DFT results

* ordered Ti0.5Zr0.5WSi (I4mm): r2SCAN meta-GGA density of states within about 0.2 eV of the Fermi level 0.473 states/eV per atom
* NbNiPt (C2/c), +4.5% biaxial strain in the (001) plane: r2SCAN+SOC density of states within about 0.2 eV of the Fermi level 0.693 states/eV per atom
* Sr2BeP2 (Cmc2_1): DFT (PBEsol) density of states within about 0.2 eV of the Fermi level 0.097 states/eV per atom, shear modulus (Hill average) 29.97 GPa, Young's modulus (Hill average) 74.67 GPa, Poisson's ratio (Hill average) 0.246, longitudinal speed of sound in a polycrystal 5.091 km/s, transverse speed of sound in a polycrystal 2.957 km/s
* Nb3WMo4 (P4/mmm): DFT (PBEsol) density of states within about 0.2 eV of the Fermi level 0.544 states/eV per atom, shear modulus (Hill average) 97.47 GPa, Young's modulus (Hill average) 258.5 GPa, elastic constant C11 430.1 GPa, elastic constant C12 159.2 GPa, elastic constant C13 157.1 GPa
* SrCoF6 (R-3m), +2.25% uniaxial strain along [1-100], other dimensions held: DFT (PBEsol) density of states within about 0.2 eV of the Fermi level 0.790 states/eV per atom, spin polarisation near the Fermi level -99.97 %, largest spin moment on one atom 0.738 μB
* Ba2IrZnN (P4/mmm), -1% uniaxial strain along [110]: r2SCAN+SOC density of states within about 0.2 eV of the Fermi level 0.430 states/eV per atom, energy relative to the unstrained cell 0.334 meV/atom, uniaxial stress, positive in tension -0.416 GPa
* ordered W0.5Mo0.5Ru (Pmmm): revTPSS density of states within about 0.2 eV of the Fermi level 1.029 states/eV per atom, mean Fermi velocity 4.900 10⁵ m/s
* ordered HfSe1.5Te0.5 (Cm), at 4 GPa: r2SCAN meta-GGA density of states within about 0.2 eV of the Fermi level 0.070 states/eV per atom